Calculated properties

Calculations on the band of the Si-O stretch of O bonded to Si and Zn (mixed with the Zn-O stretch of O bonded to Si and Zn; one mode per cell) at the reacting site before the step Zn-O-H* + Hf(NMe2)4 → Zn-O-Hf(NMe2)3* + HNMe2 (earlier: ZnMe2 binds at O-H and loses Me as CH4, then H2O replaces the grafted group's Me with OH, releasing CH4) on α-cristobalite SiO2(101) with a single-silanol density of 4.9 nm⁻² (1.6 nm² cell) with DFT (PBEsol) yield an avg. bond length (stretching bonds) of 1.596 Å.